Calculated properties

SrPtZn2Ga [Imm2] by r²SCAN+SOC → E_f -0.57 eV/atom
In5GaAs2Sb4 [Cm] by PBEsol → Debye temperature from elastic wave velocities 213.3 K
Y2O2BrI [P4mm] by MACE-MPA-0+D3(BJ) (machine-learned potential) (remark: doubtful: it relaxed to a cell whose proportions differ from the given one's by over 8%) → compression modulus 56 GPa
TiAg [Pmma], under biaxial strain of -1.2% in the (010) plane by HSE06 → computed VBM–CBM gap 0.00 eV